DFT results

Ca2CoAl4Ge2 [I4/mmm] by r²SCAN => ⟨ε2^inter⟩ (800–2500 nm) 16
Au2In3PtSc2Y [Amm2] by r²SCAN => ⟨ε2^inter⟩ (800–2500 nm) 24
Ba2NiO4 [I4/mmm] by r²SCAN+U => ⟨ε2^inter⟩ (800–2500 nm) 4.7
InRh2Zn [P4/mmm] by r²SCAN => ⟨ε2^inter⟩ (800–2500 nm) 17